Simulation summary

Calculations on an In atom (bonded to 5 O; 3.73 Å from the defect) at interstitial H (charge -1; as H on metal; nearest metals Zn at 1.6 Å, In at 2.0 Å, Zn at 3.2 Å, Zn at 3.3 Å and In at 3.7 Å) in amorphous InGaZnO4 of low density (5.53 g/cm³) with r2SCAN (remark: such values missed their lab check, which had only other elements; a learned potential made the glass; usually not the lowest form at this charge) yield a nuclear quadrupole interaction constant C_Q(¹¹⁵In) of 170 MHz and an electric-field-gradient (EFG) asymmetry η of 0.27.